{"compound": "Cu₇Au", "space_group": "P6̄m2", "method": "EAM (force field)", "GH [GPa]": 27.90, "Young's modulus (Voigt–Reuss–Hill average) [GPa]": 77.59, "stiffness matrix element C11 [GPa]": 154.6, "stiffness matrix element C12 [GPa]": 110.6, "stiffness matrix element C13 [GPa]": 73.93, "stiffness matrix element C33 [GPa]": 240.7}
{"compound": "MgNbFeAl", "space_group": "F-43m", "system": "on the lattice of MgNbRuAl", "method": "PET-OMat-S (machine-learned potential)", "GH [GPa]": 42.61, "Young's modulus (Voigt–Reuss–Hill average) [GPa]": 113.0, "stiffness matrix element C11 [GPa]": 154.2, "stiffness matrix element C12 [GPa]": 85.35, "stiffness matrix element C44 [GPa]": 49.16, "Poisson's ratio (Hill)": 0.326}
{"compound": "LiAgC₂", "space_group": "P6̄m2", "method": "PBEsol+D3(BJ)", "GH [GPa]": 20.55, "Young's modulus (Voigt–Reuss–Hill average) [GPa]": 54.31, "stiffness matrix element C11 [GPa]": 39.08, "stiffness matrix element C12 [GPa]": 28.17, "stiffness matrix element C13 [GPa]": 1.60}
{"compound": "CoAl₅", "space_group": "P3̄m1", "method": "PET-OMat-S (machine-learned potential)", "GH [GPa]": 33.32, "Young's modulus (Voigt–Reuss–Hill average) [GPa]": 89.34, "stiffness matrix element C11 [GPa]": 143.3, "stiffness matrix element C12 [GPa]": 71.88, "stiffness matrix element C13 [GPa]": 66.23, "stiffness matrix element C33 [GPa]": 145.9}
{"compound": "Ta₅Mn₄Ni", "space_group": "P4/mmm", "method": "MACE-MPA-0 (machine-learned potential)", "GH [GPa]": 89.22, "Young's modulus (Voigt–Reuss–Hill average) [GPa]": 237.1, "stiffness matrix element C11 [GPa]": 389.8, "stiffness matrix element C12 [GPa]": 168.5, "stiffness matrix element C13 [GPa]": 170.6, "stiffness matrix element C33 [GPa]": 295.7}
{"compound": "In₃AlNP₃", "space_group": "P3m1", "method": "GFN1-xTB (tight binding)", "GH [GPa]": 23.71, "Young's modulus (Voigt–Reuss–Hill average) [GPa]": 63.75, "stiffness matrix element C11 [GPa]": 106.7, "stiffness matrix element C12 [GPa]": 53.68, "stiffness matrix element C13 [GPa]": 43.61, "stiffness matrix element C33 [GPa]": 119.5}
{"compound": "Mg₅ZnSe₅Te", "space_group": "P3", "method": "PET-OMat-S (machine-learned potential)", "GH [GPa]": 16.83, "Young's modulus (Voigt–Reuss–Hill average) [GPa]": 44.82, "stiffness matrix element C11 [GPa]": 68.90, "stiffness matrix element C12 [GPa]": 35.86, "stiffness matrix element C13 [GPa]": 29.25, "stiffness matrix element C33 [GPa]": 72.19}
{"compound": "Cd5Hg3S8", "space_group": "P3m1", "method": "Stillinger-Weber (force field)", "GH [GPa]": 34.27, "Young's modulus (Voigt–Reuss–Hill average) [GPa]": 87.20, "stiffness matrix element C11 [GPa]": 112.0, "stiffness matrix element C12 [GPa]": 41.17, "stiffness matrix element C13 [GPa]": 37.65, "stiffness matrix element C33 [GPa]": 117.2}